DFT results

| Formula | Space group | Functional | Magnetization M [Bohr magnetons per atom] |
|---|---|---|---|
| CrB-type vanadium monoboride | Cmcm, orthorhombic | DFT-PBEsol | 0.0 |
| TlWSbO6 | Ima2, orthorhombic | r2SCAN+rVV10 | 0.0 |